First-principles data

Compound	Symmetry	Theory	Magnetic moment [μB/atom]
NaBeAs	#194	r2SCAN meta-GGA	0.00
ZrTa3Re4	#123	r2SCAN meta-GGA	0.00